Simulation summary

formula, space group, system, theory, remark, result
tetragonal Mg3AuZn2, P4/mmm, -, DFT-PBEsol, -, formation energy per atom -0.25 eV per atom
rhombohedral RbClF2, R-3m, -, DFT-r2SCAN, -, static relative permittivity 5.9
KZrO3, C2/m, -, DFT-PBEsol, -, electron effective mass 0.99 m0
AgAl, Cmme, -, DFT-r2SCAN, -, unit cell dimension a 6.001 Å; unit-cell parameter b 7.956 Å; c-axis length 5.497 Å; crystallographic density Dx 6.825 g/cm^3; average nearest-neighbour interatomic distance 2.731 Å
Sr2Ge3Al, P-6m2, -, DFT-HSE06, -, calculated bandgap energy 0.00 eV
ZnMoN2, P63/mmc, +0.75% biaxial strain in the (10-10) plane, PET-MAD-S 1.6+D3(BJ) (machine-learned potential), -, frequency of the lowest Γ-point optical mode (negative values denote imaginary frequencies) 73.40 cm⁻¹
Cd3Zn3S2Te4, P3m1, +2.25% shear strain between [1-100] and [0001], Stillinger-Weber (force field), -, frequency of the lowest Γ-point optical mode (negative values denote imaginary frequencies) 30.38 cm⁻¹
tetragonal MgAg2GeS4, I-4, -, PBEsol+D3(BJ), -, "calculated direct gap Eg,dir 1.162 eV"
PdNi2In, P4/mmm, -, AM05+SOC, -, electronic density of states near the Fermi level (within about 0.2 eV) 1.050 states/eV per atom; highest spin magnetic moment among all atomic sites 0.290 μB; magnitude of the largest atomic orbital magnetic moment 0.028 μB
trigonal Lu2C, P-3m1, -, HSE03+SOC, -, electronic density of states near the Fermi level (within about 0.2 eV) 0.510 states/eV per atom; average Fermi velocity 2.604 10⁵ m/s
tetragonal WIr, P4/nmm, -, MS1, -, electronic density of states near the Fermi level (within about 0.2 eV) 0.653 states/eV per atom
tetragonal CoPd3, P4/mmm, (001) in-plane biaxial strain of -2%, DFT-r2SCAN, without LO-TO splitting, top zone-centre optical mode 244 cm⁻¹
eta-AuSn4, Ccce, +1.6% uniaxial strain along [100], MVS, -, electronic density of states near the Fermi level (within about 0.2 eV) 0.379 states/eV per atom
MgLaAg2, Fm-3m, -, DFT-r2SCAN, -, electronic density of states near the Fermi level (within about 0.2 eV) 0.903 states/eV per atom; average Fermi velocity 4.201 10⁵ m/s; unscreened plasma energy averaged over polarisation directions 4.877 eV; direction-averaged ρλ 9.502 10⁻¹⁶ Ω m²
trigonal Nb4V2CN5, P3m1, -, DFT-r2SCAN, -, intrinsic resistivity at 300 K 29.3 micro-ohm cm
WIrTiAl, F-43m, -, DFT-PBEsol, -, K0 225 GPa